Simulation summary

At the r²SCAN level, Ga2NiTi3 [P-6m2, #187] shows an energy of formation of -0.36 eV/atom.